Calculated properties

[BEEF-vdW on rev-vdW-DF2 geometries] bare rutile TiO2(110), ordered monolayer of the amine C12H27N (R-NH2 → RNH2*, R = dodecyl), molecules packed at 3.49 per nm², 2 to a cell (remark: not checked against measurements; sensitive to the slab's thickness): reaction energy per molecule (from the uncoated surface and the gas, negative if favourable) = -1.34 eV